DFT results

We ran DFT (PBEsol) on ScInO3 [R-3] and found that its E − E(R3c ordering) is -11.68 meV per atom.